First-principles data

monoclinic LiSn₂O₃(OH)₃ (space group Cm, monoclinic) | r²SCAN+rVV10 | ρ_calc 4.75 g/cm^3 | energy relative to competing phases 40 meV per atom | cohesive energy per atom 4.33 eV atom⁻¹
cubic ScCo₂Sb (space group Fm-3m, cubic) | r²SCAN | modulus of rigidity 80 GPa | Young's modulus 203 GPa
rhombohedral Gd₄Hf₃O₁₂ (space group R3, rhombohedral) | HSE06 | calculated E_gap 5.44 eV
TaO(AsO4) (space group Cc) | r²SCAN+D4 | ρ_calc 5.97 g/cm^3
monoclinic SrAl₂O₄ (space group C2, monoclinic) | r²SCAN | enthalpy of formation -3.32 eV atom⁻¹ [experiment: SrAl2O4 (α, P21): formation enthalpy = -2338.9 kJ/mol (298 K)]
orthorhombic Ru₂RhGe₃ (space group P2₁2₁2₁, orthorhombic) | r²SCAN | enthalpy of formation -0.31 eV atom⁻¹
cubic Co₈N (space group Fm-3m, cubic) | r²SCAN | magnetization M 1.49 Bohr magnetons per atom
monoclinic Sr₃Pr₄O₉ (space group C2/m, monoclinic) | r²SCAN | atomic volume 17.1 Å^3/atom
monoclinic AlTaMoO₆ (space group P2₁/c, monoclinic), (010) facet | r²SCAN | non-dissociative H₂ adsorption energy with the r2SCAN functional -0.14 eV
cubic LiCu₃ (space group Pm-3m, cubic) | r²SCAN | ρ_calc 7.11 g/cm^3 | energy relative to competing phases 27 meV per atom | cohesive energy per atom 3.32 eV atom⁻¹ | density of states at the Fermi level 0.30 per eV per atom
tetragonal Li₂Mg₁₂InGaS₁₆ (space group P4/mmm, tetragonal) | r²SCAN | atomic volume 17.6 Å^3/atom
CsRb3Cd4Cl12 (space group Im-3), (301) surface | r²SCAN+rVV10 | specific surface energy 0.37 J m-2